DFT results

Crystal & Space group & System & Functional & Result & measured \\
\hline
KLa4BiSe8 & I-4 & - & HSE & calculated smallest direct gap 2.31 eV & - \\
CaPtTeO6 & P312, #149 & - & r2SCAN+rVV10 & V/N 12.9 A^3/atom & - \\
sodium borohydride & Ama2, #40 & - & r²SCAN & formation energy from the elements -0.36 eV atom⁻¹ & NaBH4 (cubic, Fm-3m): formation enthalpy = -192 kJ/mol \\
Tl3OI & Pm-3m, #221 & - & r2SCAN+rVV10 & magnetic moment 0.00 μ_B/atom & - \\
Bi2MoO5Br2 & Amm2, #38 & - & r2SCAN+rVV10 & V/N 19.8 A^3/atom & - \\
CsRbAgAu & F-43m, #216 & - & r²SCAN & density 5.61 g/cm³; energy above the convex hull of competing phases 100 meV atom⁻¹; cohesive energy (E_coh) 2.02 eV atom⁻¹; N(E_F) 0.00 per eV per atom & - \\
AgAl2I7 & Fdd2 & no spin & GGA-PBE & formation energy from the elements -0.61 eV atom⁻¹ & - \\
germanium dichloride & Pnma, #62 & - & r²SCAN & V/N 27.1 A^3/atom & - \\
Cs2CoO3 & Cmce, #64 & - & r2SCAN+U & largest local moment 2.84 μ_B; saturation magnetisation μ_0M_s 0.00 T; energy gain of the FM state over the most stable alternative spin configuration -243 meV per magnetic atom & - \\
silver iodate & R-3, #148 & - & r²SCAN & magnetic moment 0.00 μ_B/atom & - \\
Hf4Zr2Ni3 & I4/mcm, #140 & - & GGA-PBE & density 10.89 g/cm³; energy above the convex hull of competing phases 5 meV atom⁻¹; cohesive energy (E_coh) 6.15 eV atom⁻¹; N(E_F) 1.01 per eV per atom & - \\
Eu2Ta5O9 & P4/mmm, #123 & - & r²SCAN & density 10.94 g/cm³; cohesive energy (E_coh) 7.13 eV atom⁻¹; N(E_F) 0.14 per eV per atom & - \\